freestanding (011)-oriented ZrO₂ thin film 4 cation layers thick, cut from the ferroelectric orthorhombic Pca2_1 phase, polar axis along c, 1×2 cell, 1 O²⁻ moved from the negative to the positive face per 76 Å² cell, face polarity as cut / r²SCAN on r²SCAN+rVV10 geometries (remark: not checked against measurements; the film left that phase as it relaxed, and what it became depends on the search) / excess energy per surface area (mean of both faces, relative to the crystal): 1.426 J/m² / energy relative to the bulk monoclinic (P21/c) phase: 891.7 meV per cation / vacuum level at the polarization's positive face minus that at its negative face: 0.71 eV
freestanding (001)-oriented Hf₀.₅Zr₀.₅O₂ thin film 6 cation layers thick, cut from the ferroelectric orthorhombic Pca2_1 phase, [001] polar axis, Hf and Zr on alternating atomic planes, pristine surfaces identified by the unrelaxed slab's polarization / r²SCAN+rVV10 (remark: not checked against measurements; the film left that phase as it relaxed, and what it became depends on the search) / excess energy per surface area (mean of both faces, relative to the crystal): 1.912 J/m² / energy relative to the bulk monoclinic (P21/c) phase: 565.4 meV per cation / vacuum level at the polarization's positive face minus that at its negative face: -0.06 eV
freestanding (001)-oriented HfO₂ thin film 6 cation layers thick, cut from the ferroelectric orthorhombic Pca2_1 phase, polar axis along c, 1 × (O → 2 F) per face per 26 Å² cell, face polarity as cut / r²SCAN on r²SCAN+rVV10 geometries (remark: not checked against measurements; the film left that phase as it relaxed, and what it became depends on the search) / excess energy per surface area (mean of both faces, relative to the crystal and free HF and H2O at 0 K): -0.005 J/m² / energy relative to the bulk monoclinic (P21/c) phase and free HF and H2O at 0 K: 60.3 meV per cation / vacuum level at the polarization's positive face minus that at its negative face: -0.14 eV